Computed values

r2SCAN predicts that LuNiC2 (Amm2) has a G-modulus of 109 GPa and a tensile modulus of 273 GPa.
r2SCAN predicts that YCo2Ga3 (P6/mmm) has a G-modulus of 65 GPa and a tensile modulus of 166 GPa.
r2SCAN gives LaIn5 (Cmmm) a G-modulus of 17 GPa and a tensile modulus of 47 GPa.
r2SCAN gives Ca2MnPt2 (Immm) a G-modulus of 37 GPa and a tensile modulus of 95 GPa.
r2SCAN gives CoRh2Se4 (C2/m) a G-modulus of 42 GPa and a tensile modulus of 108 GPa.
r2SCAN gives HgAu2SiSe2S2 (C2) a G-modulus of 12 GPa and a tensile modulus of 32 GPa.
r2SCAN gives SrPd4Si (P6/mmm) a G-modulus of 43 GPa and a tensile modulus of 115 GPa.
r2SCAN predicts that Hf2AlB6 (P6/mmm) has a G-modulus of 163 GPa and a tensile modulus of 395 GPa.